First-principles data

When KLuTe2 (R-3m) is calculated with r2SCAN+rVV10, the elongation of the equilibrium crystal habit is 1.01, the degree of flatness of the equilibrium particle shape is 1, the surface area fraction of the dominant form on the equilibrium crystal shape is 83 %, the weighted surface energy of the Wulff shape is 0.423 J m⁻², the energy of formation of a 5 nm nanocrystal is -1.448 eV atom⁻¹ and the sphericity of the equilibrium crystal shape is 0.84.